crystal & functional & adatom–P bond length (shortest) at the most stable site [angstrom] & height above the topmost atom of the clean surface at the most stable adsorption site [angstrom] & net Bader charge at the lowest-energy adsorption site [e] & unsigned Hirshfeld spin moment of the adatom in its ground-state adsorption site [μB] \\
\hline
single O adatom on clean InP(110) & r²SCAN+rVV10 & 1.51 & 0.98 & -1.43 & 0.00 \\